Simulation summary

Formula & Space group & System & Functional & Work function φ [eV] \\
\hline
Ni2SnTi & Fm-3m & (100) face, 2 Ni termination above TiSn & r²SCAN & 4.52 \\
HfFe4Al8 & I4/mmm & (110) surface, ending in 2 Al over 2 Al and HfFe2 & r²SCAN & 4.49 \\
MoO4Sn & I4_1md & (101) face, a half layer of O termination above Sn & r²SCAN & 4.35 \\
MgSr & Pm-3m & (111) face, Sr termination above Mg & r²SCAN & 2.46 \\
NTaTi & Pnma & (100) face, Ta termination above Ta & r²SCAN & 3.77 \\
YZn12 & I4/mmm & (110) face, a half layer of Zn termination above 2 Zn and 2 Zn & r²SCAN & 4.29 \\
Cd2Ho & P6/mmm & (0001) face, 2 Cd termination above Ho & r²SCAN & 4.19 \\
Au2CaLa3 & Pmc2_1 & (001) face, La termination above Ca & r²SCAN & 2.65 \\
InPPd5 & P4/mmm & (001) face, 2 Pd termination above P & r²SCAN & 5.05 \\
Mg5ZrPd6 & Immm & (001) surface, ending in Mg2Pd2 over MgZrPd2 & r²SCAN & 4.06 \\
CaIn5Ni & P4/mmm & (001) face, 2 In termination above Ni & r²SCAN & 4.15 \\
Ag3CrF7 & Cm & (100) face, a half layer of F termination above F & r²SCAN & 6.49 \\
Cu2InLa2 & P4/mbm & (201) face, Cu termination above La & r²SCAN & 3.20 \\
Ag7F12Zn & R-3 & (10-11) face, Ag termination above F & r²SCAN & 5.12 \\
AlBa3O5 & I4/mcm & (110) face, a half layer of O termination above Ba2Al2O4 & r²SCAN & 4.66 \\
Al3CuY3 & C2/m & (20-1) face, Y termination above Y and Y & r²SCAN & 3.11 \\
Mg2AgSn & P4/mmm & (001) surface, ending in Sn over Mg & r²SCAN & 4.29 \\
Ca3MgSr4 & P4/mmm & (100) face, Ca3Mg termination above 4 Sr & r²SCAN & 2.94 \\
CsCl-type IrGa & Pm-3m & (111) surface, ending in half a plane of Ir over Ga & r²SCAN & 4.96 \\
AsCoFe & P-62m & (11-21) face, 2 As termination above 2 Fe & r²SCAN & 4.86 \\
molybdenum phosphide & I4_1md & (001) face, Mo termination above P & r²SCAN & 4.30 \\
LaRh5Si2 & Immm & (100) face, LaRh5Si2 termination above LaRh5Si2 & r²SCAN & 4.21 \\
Ba2SmReO6 & Fm-3m & (111) surface, ending in half a plane of Sm over Ba & r²SCAN & 2.74 \\
CuPdTa3 & I4mm & (001) face, Cu termination above Ta & r²SCAN & 4.74 \\